Calculated properties

When a neutral Se vacancy (VSe) (next to 2 Cr, 1 Ga and 1 Zn) in GaCr3Zn2Se8 (space group R-3m) (28-atom cell) is calculated with DFT (r2SCAN) (remark: not the ground state; doubtful: the moment doesn't fit the electron count, so bands are partly filled on this k-mesh), the total spin magnetic moment of the cell is 19.78 μ_B and the largest local magnetic moment (spin contribution) is 3.443 μ_B.

When a N-on-O substitution (NO) (3-fold site) in HfZn2O4 (space group C2/m) (1 in 20) is calculated with DFT (r2SCAN), the total spin magnetic moment of the cell is 1 μ_B and the largest local magnetic moment (spin contribution) is 0.633 μ_B.

When Rh5W (space group P-62m) is calculated with MACE-MPA-0 (machine-learned potential), the lowest ω_opt(Γ) (< 0 if imaginary) is 106.6 1/cm.

We ran HSE06+D3 on a freestanding sheet of AlPSiS (space group P3m1) (1 layer) and found that its theoretical energy gap is 2.68 eV.

We ran SevenNet-0 (machine-learned potential) on a Se-on-P substitution (SeP) (site 3 of 3) in ordered GaP0.875As0.125 (space group Fmm2) (1 in 14) and found that its ΔE_sub is -0.31 eV.

We ran r2SCAN+SOC on the (10-10) surface of β-Nb2C (space group P-31m) (6.2 Å film) (remark: doubtful: it includes the strain energy of another functional's geometry) and found that its surface energy per unit area is 3.07 J/m^2.

We ran DFT-PBEsol on ReTaSi(10-10) surface (space group P-62m) (11.8 Å film) and found that its near-Fermi-level density of states (DOS, window half-width ≈ 0.2 eV) is 0.403 states/eV per atom.

We ran hybrid DFT (HSE06) on ordered Ir2Si0.75Ge0.25 (space group Pm) and found that its ΔEf is -0.52 eV atom⁻¹.

We ran DFT-PBEsol on Zn2OSe (space group I-42d) and found that its ΔEf is -0.99 eV atom⁻¹.

We ran hybrid DFT (HSE06) on PtHf6P2(10-10) surface (space group P-62m) (19.0 Å film) and found that its near-Fermi-level density of states (DOS, window half-width ≈ 0.2 eV) is 0.456 states/eV per atom.

When SnPbSr2O6(010) surface (space group P21/c) (5.9 Å film) is calculated with DFT (r2SCAN), the surface energy per unit area is 1.05 J/m^2.

When the (10-10) surface of Fe2Co3Ga (space group P-3m1) (10.3 Å film) is calculated with DFT (LDA), the magnetic moment is 1.58 μB/atom.